First-principles data

1. HfMgNa₂Te₄ in #10: r²SCAN r2SCAN gap without the coupling 0.57 eV
2. NiSnGe in Pnma: r²SCAN unscreened plasma energy of free electrons 5.54 eV, least unscreened plasma energy over polarisations 5.37 eV, lowest plasmon 16.05 eV, plasmonic quality −ε1/ε2 at 633 nm 0.02, sunlight absorbed by an opaque piece 37 %, daylight through a 10 nm film 15 %
3. GaS₃Si in #162: r2SCAN+rVV10 field gradient Vzz (S) 8.12 ×10²¹ V/m², field gradient's asymmetry (S) 0.37, quadrupole coupling size (S) 13.6 MHz, highest NQR line (S) 6.97 MHz
4. Li₃PaSe₆Sn₂ in #12: r²SCAN field gradient Vzz (Pa) 6.69 ×10²¹ V/m², field gradient's asymmetry (Pa) 0.50, field gradient Vzz (Sn) 0.53 ×10²¹ V/m², field gradient's asymmetry (Sn) 0.03
5. Ni₂PdSi₄ in #166: r²SCAN states at the Fermi level 0.24 per eV per atom
6. AlMn₃Zr₂ in #194: r²SCAN states at the Fermi level 0.72 per eV per atom
7. Nb₄Rh₅Ta in #123: r²SCAN nearest neighbours (Ta–Rh) 2.76 Å, nearest neighbours (Nb–Rh) 2.79 Å
8. C₁₈H₂₀Li₂O₁₂ in #2: HSE computed band gap 2.38 eV
9. AgCuSb₂Sr in #119: r2SCAN+rVV10 interband ε2 (3 eV) 13, interband ε2 (5 eV) 6.1
10. La₈PtSn₂ in #12: r²SCAN resistivity times mean free path along worst axis 39.4 ×10⁻¹⁶ Ω m²
11. CoLaO₆Te in #149: r2SCAN+U electrons per atom (filled shells, Te 5s) 0.7, band centre from the valence band top (filled shells, Te 5s) -9.30 eV, electrons per atom (filled shells, Te 5p) 1.2, band centre from the valence band top (filled shells, Te 5p) -5.52 eV, electrons per atom (filled shells, O 2p) 4.9, band centre from the valence band top (filled shells, O 2p) -2.71 eV
12. Ba₃O₆RhSr in #167: r²SCAN mean Bader charge (Ba) 1.53 e, mean Bader charge (Sr) 1.52 e, mean Bader charge (Rh) 1.46 e, mean Bader charge (O) -1.27 e